Computed values

| Compound | Space group | System | Method | Result |
|---|---|---|---|---|
| InGa4P2Sb3 | Cm | - | DFT-PBEsol | density of states within about 0.4 eV of the Fermi energy 0.068 states/eV per atom |
| B4 Mo3 Ta1 W4 | Amm2, no. 38 | - | BEEF-vdW | density of states within about 0.4 eV of the Fermi energy 0.533 states/eV per atom |
| Cu2 Ga2 Mg1 Sr1 | C2/m, no. 12 | - | DFT (r2SCAN) | density of states within about 0.4 eV of the Fermi energy 0.358 states/eV per atom |
| B2 PdIn | - | tungsten replacing indium (WIn), sublattice concentration 1/16 | DFT-PBEsol | density of states within about 0.4 eV of the Fermi energy 0.492 states/eV per atom |
| S2 Se6 Ta1 W3 | P-6m2, no. 187 | neutral selenium-on-sulfur antisite defect (SeS), 48-atom supercell | r²SCAN+D3(BJ) | density of states within about 0.4 eV of the Fermi energy 0.173 states/eV per atom |
| Al1 Ni2 Sc1 | Fm-3m, no. 225 | zinc replacing nickel (ZnNi), sublattice concentration 1/16 | MS0 | density of states within about 0.4 eV of the Fermi energy 0.582 states/eV per atom |
| As4 La2 Pt3 Ru1 | P-4m2, no. 115 | neutral lanthanum vacancy (VLa), 30-atom supercell | DFT (r2SCAN) | density of states within about 0.4 eV of the Fermi energy 0.549 states/eV per atom |
| TaTiNb2Zn12 | I4/mmm | - | DFT (r2SCAN) | density of states within about 0.4 eV of the Fermi energy 0.417 states/eV per atom; alloy formation enthalpy from the P4/mmm parent compounds TaNbZn6 and TiNbZn6 -3.749 meV per atom |
| Mg1 Rh1 Zn1 Zr1 | F-43m, no. 216 | tin replacing magnesium (SnMg), sublattice concentration 1/8 | DFT-PBEsol | density of states within about 0.4 eV of the Fermi energy 0.594 states/eV per atom |
| In3 Pd2 | P-3m1, no. 164 | tin replacing palladium (SnPd), 8.33% Sn doping | hybrid DFT (HSE06) | density of states within about 0.4 eV of the Fermi energy 0.204 states/eV per atom |
| S3 Se3 Sn2 Ta1 | P3m1, no. 156 | tellurium replacing selenium (TeSe) (site 1 of 3), sublattice concentration 1/12 | mTASK | density of states within about 0.4 eV of the Fermi energy 0.216 states/eV per atom |
| L12 TiPt3 | Pm-3m | - | DFT (r2SCAN) | density of states within about 0.4 eV of the Fermi energy 0.681 states/eV per atom |